First-principles data

Q: What does DFT-r2SCAN give for the (101̄1) surface plane of Ba₇Nb₂O₁₂ (R32)?
A: The E_surf is 0.8 J/m².

Task: estimate the r2SCAN+rVV10 result for Cs₃TeF (Pm3̄m).
Answer: B0 20 GPa

Q: What does r2SCAN+rVV10 give for NaGaSe₂ (I4/mcm)?
A: The volume is 23 A^3/atom.

Task: estimate the r2SCAN+rVV10 result for Ba3La13Bi12 (R3).
Answer: density 7.90 g/cm^3, energy relative to competing phases 49 meV atom⁻¹, cohesive energy per atom 4.42 eV per atom and electronic density of states at the Fermi level N(EF) 0.60 per eV per atom

Task: estimate the r2SCAN+rVV10 result for the (10-11) surface of CaMg2Se3 (P-3m1).
Answer: E_surf 0.7 J/m²

Task: estimate the a learned potential, on a structure that the potential relaxed and DFT didn't result for Y5Ru3 (Pnma).
Answer: V_MLIP (MLIP-relaxed geometry, not DFT-relaxed) 22.98 A^3/atom, ΔEf with both energy and relaxation from an ML potential instead of DFT -0.232 eV per atom and ΔE_MLIP vs. competing phases (MLIP-relaxed, not DFT-relaxed) 84 meV atom⁻¹

Task: estimate the DFT-r2SCAN result for KSnO(AsO₄) (Pna2₁).
Answer: formation energy from the elements -1.8 eV per atom

Q: What does G0W0 with spin-orbit coupling give for BaCd4Al12Se9S12 (Fmm2)?
A: The theoretical band-gap energy is 3.2 eV.

Task: estimate the DFT-r2SCAN result for SmOI (P4/nmm).
Answer: high-frequency dielectric constant ε∞ (r2SCAN) 4.29

Q: What does DFT-r2SCAN give for InNbW₃Se₈ (P6₃/mmc)?
A: The formation energy from the elements is -0.7 eV per atom.

Q: What does DFT-r2SCAN give for the (112) surface plane of Pt₆ZnAl (P4/mmm) (remark: on (112), with the saddle 0.08 eV below the gas)?
A: The r²SCAN barrier height Eb for dissociative chemisorption of gaseous H₂O is 0.00 eV.

Task: estimate the HSE06+D3 result for Zn₂SiS₄ (Pnma).
Answer: formation energy from the elements -0.8 eV per atom

Q: What does DFT-r2SCAN give for CaNiO₃ (P6₃22)?
A: The magnetic moment is 0.0 Bohr magnetons per atom.

Task: estimate the r2SCAN, against HSE06's band edges result for a Li-on-Be substitution (Li_Be) in alpha-triberyllium dinitride.
Answer: acceptor ionization energy 0.57 eV, trap depth of the deepest defect level, relative to the nearest band edge 0.57 eV, peak position of the acceptor luminescence band 3.43 eV and classical capture barrier height in the configuration coordinate diagram 5.18 eV

Task: estimate the DFT-r2SCAN result for LiCuGaAlS₄ (I4̄).
Answer: formation energy from the elements -1.1 eV per atom

Q: What does DFT-r2SCAN give for the (201) surface plane of Cu₂NiGe (Pmmn) (spin-restricted)?
A: The E_surf is 1.2 J/m².